Within r2SCAN+U, the copper oxide Cu<sub>3</sub>O<sub>4</sub> (P2<sub>1</sub>, No. 4) is found to have an enthalpy of formation of -0.55 eV/atom.

Within r2SCAN meta-GGA, cubic H<sub>6</sub>K<sub>2</sub>Si is found to have an enthalpy of formation of -0.25 eV/atom.

the bismuth manganese oxide BiMnO<sub>3</sub> (Pc, No. 7) was studied in r2SCAN+U, where its enthalpy of formation equals -1.68 eV/atom.

Within r2SCAN meta-GGA, the zinc hafnium oxide ZnHfO<sub>3</sub> (Pc, No. 7) is found to have an enthalpy of formation of -2.90 eV/atom.

Within r2SCAN+rVV10, monoclinic Ag₃Cl₆Ru (C2, monoclinic) is found to have an enthalpy of formation of -0.71 eV/atom.

Within r2SCAN meta-GGA, intermetallic Ti<sub>2</sub>Co<sub>3</sub>CuGa<sub>2</sub> (Pn-3m, No. 224) is found to have an enthalpy of formation of -0.42 eV/atom.

Within r2SCAN meta-GGA, intermetallic V<sub>3</sub>W<sub>5</sub>Cu<sub>2</sub> (Pbcm, No. 57) is found to have an enthalpy of formation of -0.05 eV/atom.

Within r2SCAN+rVV10, the lithium zinc aluminum telluride LiZn<sub>2</sub>AlTe<sub>4</sub> (I-42m, No. 121) is found to have an enthalpy of formation of -0.67 eV/atom.

Within r2SCAN+rVV10, the tin niobium selenide SnNbSe<sub>4</sub> (P2/m, No. 10) is found to have an enthalpy of formation of -0.70 eV/atom.

Within r2SCAN meta-GGA, the nickel aluminum hydride Ni<sub>3</sub>AlH (Pm-3m, No. 221) is found to have an enthalpy of formation of -0.40 eV/atom.

the barium silver phosphide BaAgP (P-6m2, No. 187) was studied in HSEsol, where its enthalpy of formation equals -0.84 eV/atom.

Within r2SCAN meta-GGA, AuTl2 (P4/nmm) (no spin) is found to have an enthalpy of formation of 0.01 eV/atom.

Within r2SCAN+U, the molybdenum oxide Mo<sub>2</sub>O<sub>5</sub> (C2/m, No. 12) is found to have an enthalpy of formation of -1.93 eV/atom.

the indium aluminum tin nitride InAlSn<sub>3</sub>N<sub>4</sub> (P1, No. 1) was studied in r2SCAN+rVV10, where its enthalpy of formation equals -0.34 eV/atom.

VAu2N (I4/mmm) was studied in r2SCAN meta-GGA, where its enthalpy of formation equals -0.34 eV/atom.

Be3In2O4 (I-4m2) was studied in r2SCAN meta-GGA, where its enthalpy of formation equals -2.13 eV/atom.

Within r2SCAN+rVV10, FeGePdS<sub>4</sub>Sn (P2<sub>1</sub>/c, No. 14) (spin polarisation off) is found to have an enthalpy of formation of -0.43 eV/atom.

the niobium carbide Nb<sub>7</sub>C<sub>2</sub> (C2/m, No. 12) was studied in r2SCAN meta-GGA, where its enthalpy of formation equals -0.30 eV/atom.

Within r2SCAN+rVV10, the holmium gallium bromide HoGaBr<sub>6</sub> (P-1, No. 2) (spin polarisation off) is found to have an enthalpy of formation of -1.51 eV/atom.

Within r2SCAN meta-GGA, the yttrium molybdenum nitride Y<sub>2</sub>MoN<sub>3</sub> (Cmcm, No. 63) is found to have an enthalpy of formation of -1.29 eV/atom.

the tungsten nitride WN<sub>2</sub> (P4<sub>2</sub>/mnm, No. 136) was studied in r2SCAN meta-GGA, where its enthalpy of formation equals -0.21 eV/atom.

Within r2SCAN meta-GGA, intermetallic TaZn (Imma, No. 74) is found to have an enthalpy of formation of -0.13 eV/atom.

the zinc iron sulfide ZnFe<sub>2</sub>S<sub>4</sub> (Pc, No. 7) was studied in r2SCAN meta-GGA, where its enthalpy of formation equals -0.62 eV/atom.

Cu3SnO5 (P21) was studied in r2SCAN+rVV10, where its enthalpy of formation equals -1.15 eV/atom.

Within r2SCAN+U, the iron rhodium oxide FeRhO<sub>3</sub> (Pna2<sub>1</sub>, No. 33) is found to have an enthalpy of formation of -1.31 eV/atom.

Within r2SCAN meta-GGA, AlCaNbO<sub>6</sub>Sr (R3, No. 146) is found to have an enthalpy of formation of -3.27 eV/atom.

the sodium aluminum oxide NaAlO<sub>2</sub> (Pna2<sub>1</sub>, No. 33) was studied in r2SCAN+rVV10, where its enthalpy of formation equals -2.84 eV/atom. In the lab, it shows a formation enthalpy of -1137.3 kJ/mol (298 K).

Within r2SCAN+rVV10, the ruthenium sulfide Ru<sub>3</sub>S (P4/nmm, No. 129) is found to have an enthalpy of formation of -0.06 eV/atom.

Within r2SCAN+rVV10, the copper zinc sulfide Cu<sub>2</sub>Zn<sub>3</sub>S<sub>4</sub> (Cmm2, No. 35) is found to have an enthalpy of formation of -0.59 eV/atom.

Within r2SCAN+rVV10, the titanium telluride Ti<sub>4</sub>Te<sub>5</sub> (P6<sub>3</sub>/mmc, No. 194) is found to have an enthalpy of formation of -0.78 eV/atom.

AgBS<sub>2</sub> (I-42d, No. 122) was studied in r2SCANh, where its enthalpy of formation equals -0.35 eV/atom.

Within r2SCAN meta-GGA, the barium magnesium indium nitride BaMg<sub>2</sub>In<sub>2</sub>N<sub>4</sub> (P-3m1, No. 164) is found to have an enthalpy of formation of -0.52 eV/atom.